beta-Si3N4 (space group P63/m), Mg on Si's site next to Si on N's site, charge -1, on the N site with 3 Si at 1.73 Å; r2SCAN meta-GGA; q_Bader(Si) for one atom 1.3 Å from the defect center: 1.06 e; q_Bader(N) for one atom 2.0 Å from the defect center: -2.28 e; q_Bader(N) for one atom 2.1 Å from the defect center: -2.29 e; q_Bader(N) for one atom 2.2 Å from the defect center: -2.28 e; q_Bader(Si) for one atom 2.7 Å from the defect center: 3.07 e; q_Bader(N) for one atom 2.9 Å from the defect center: -2.30 e